HSE06 hybrid DFT gives Fe on Ga's site next to a vacancy of N in wurtzite GaN (space group P63mc) (charge +2, spin 2, about Cs symmetry, nucleus: Ga with 4 N at 1.94 to 1.96 Å, 3.09 Å from the atom with the most spin, mean of 2 alike) (remark: the isotropic part lacks core polarization) an isotropic ⁶⁹Ga hyperfine coupling a of 7.89 MHz and an axial ⁶⁹Ga hyperfine coupling b (A∥ = a + 2b) of 1.11 MHz.